{"formula": "gas-phase reaction Ga(C2H5)I2 + HI → GaI3 + C2H6", "xc": "ωB97X-D3(BJ)", "length of the newly formed Ga–I bond in the first product [angstrom]": 2.44, "Mayer bond order of the new Ga-I bond in the first product": 1.18, "partial atomic charge (Hirshfeld) on Ga in product 1 [e]": 0.32, "interatomic distance R(H-C) of the newly created bond in the second product [angstrom]": 1.10, "Mayer's bond order for the new hydrogen-carbon bond in the second-listed product": 0.98}